First-principles data

| compound | symmetry | functional | optical absorption per unit volume of a small spherical particle in water between 400 and 700 nm [μm²/μm³] | optical absorption per unit volume of a small spherical particle in water between 700 and 1350 nm [μm²/μm³] |
|---|---|---|---|---|
| orthorhombic YFeIr | Imma | DFT-r2SCAN | 13 | 5.0 |
| monoclinic CaMg9Ga3 | C2/m | DFT-r2SCAN | 9.5 | 2.2 |